Computed values

InAsF6 [R-3] by hybrid DFT (HSE06) -> theoretical min. direct gap 4.89 eV